r2SCAN meta-GGA predicts that the cubic SnZnZr₆ (1 1 0) surface in Pm-3, #200 (terminated by half a plane of ZnSn, with 2 Zr beneath) has a γ_surf of 1.78 J m⁻².
r2SCAN meta-GGA predicts that a statistically disordered mixed crystal of (CoₓRh₁₋ₓ)₂MnGe (x = 0.25) in Fm-3m, #225 has an enthalpy of mixing of -0.1 meV/atom, an alloy interaction parameter of -0.002 eV per shared site, a net spin magnetization of 1.26 μB per atom, a density ρ of 9.74 g/cm3 and an excess volume over the linear Vegard interpolation between end members of 0.9 %.
r²SCAN with HSE06 band edges gives the Ga_N defect in monoclinic ordered Sc₀.₁₂₅Ga₀.₈₇₅N in Cm, #8 (under growth conditions most conducive to the defect, on the 2a site at (0.69, 0, 0.0)) (remark: further charges may be stable) a ΔEf(q = -2) with the Fermi energy at the VBM of 10.58 eV.
r²SCAN+rVV10 with HSE06 band edges gives the V_Te defect in monoclinic HgMg₂Te₃ in Cc, #9 (under growth conditions most conducive to the defect, on the 4a site at (0.37, 0.09, 0.12)) (remark: further charges may be stable) a ΔEf(q = +2) with the Fermi energy at the VBM of 0.27 eV and a ΔEf(q = 0) with the Fermi energy at the VBM of 1.92 eV.
HSE06 hybrid DFT gives O on Cl's site in Rb2PtCl6 in Fm-3m a trap level Et − Ev (+/0) of 0.22 eV and a trap depth Ec − Et (+/0) of 2.93 eV.
r²SCAN+U gives the tetragonal CrGeMnO₆ (1 0 1) surface in P4₂nm, #102 (O-terminated, with Cr, O, O and Mn beneath, from the bulk band edges) a CBM depth below vacuum of 6.91 eV.
r2SCAN meta-GGA predicts that the ullmannite-type IrSbSe (2 1 0) surface (Sb-terminated, with Ir beneath) has a theoretical E_gap at the surface of 0.00 eV.
r²SCAN with HSE06 band edges predicts that the Cl_O defect in triclinic FO₁₇Pr₅Se₃Si₂ in P-1, #2 (site multiplicity 2, Wyckoff letter i, coordinates 0.36, 0.67, 0.09) (remark: 4f levels left out) has a trap level Et − Ev (+/0) of 2.22 eV, a trap depth Ec − Et (+/0) of 3.36 eV, a trap level Et − Ev (0/-) of 2.92 eV and a trap depth Ec − Et (0/-) of 2.66 eV.
r²SCAN with HSE06 band edges predicts that the V_O defect in kyanite (Al₂O₅Si) in P-1, #2 (site multiplicity 2, Wyckoff letter i, coordinates 0.44, 0.72, 0.94) (remark: further charges may be stable) has a trap level Et − Ev (2+/+) of 2.66 eV, a trap depth Ec − Et (2+/+) of 5.04 eV, a trap level Et − Ev (+/0) of 3.30 eV and a trap depth Ec − Et (+/0) of 4.40 eV.
r²SCAN with HSE06 band edges gives the Ge_C defect in zinc blende CSi (growth conditions giving the lowest defect formation energy) (remark: further charges may be stable) a formation energy with the Fermi level at midgap of 4.19 eV.
r2SCAN meta-GGA gives a vacancy of Ga next to interstitial H in zinc-blende GaP in F-43m a trap level Et − Ev (0/-) of 0.31 eV and a trap level Et − Ev (-/2-) of 0.58 eV.
r2SCAN meta-GGA predicts that the (0001) surface of La5Pb3 in P63/mcm (ending in La3Pb3 over 2 La) has an electron work function of 3.38 eV.